DFT results

| compound | case | method | remark | V_TS per cation [Å3] | theoretical energy gap (at the transition state) [eV] |
|---|---|---|---|---|---|
| gadolinium-doped HfO2 in the polar Pca2_1 phase, Gd on 12.5% of cation sites with compensating V_O on 3.12% of O sites | stress-free, single Hf28Gd4O62 special quasirandom structure, lowest-barrier path found without constraints for polarization reversal in 32 formula units | r2SCAN+rVV10 | the saddle is unconfirmed; 4f levels left out | 34.01 | 4.45 |